Simulation summary

rev-vdW-DF2 run on Rh(CH2CHCH2)3 on H-precovered Rh(111) (5.1 H/nm²), 1.57 nm² cell (remark: this method missed its lab check on clean surfaces; it may split as it lands) finished: weakening of adsorption relative to the clean surface (positive if weaker) = 0.07 eV
rev-vdW-DF2 run on IrCl(CO)3 on B-precovered Ir(111) (21.3 B/nm²), 1.03 nm² cell (remark: this method missed its lab check on clean surfaces; the surface itself rearranges; an adsorbed state may be short-lived; it may split as it lands; the search may have missed a lower arrangement of the layer) finished: weakening of adsorption relative to the clean surface (positive if weaker) = 0.87 eV
optB88-vdW//rev-vdW-DF2 run on N2 adsorbed on Mo(110) precovered with 2.3 (EtCp) per nm², 1.75 nm² cell (remark: the same calculation in rev-vdW-DF2 missed its lab check on clean surfaces; the clean surface's cell may differ in width) finished: weakening of adsorption relative to the clean surface (positive if weaker) = 0.27 eV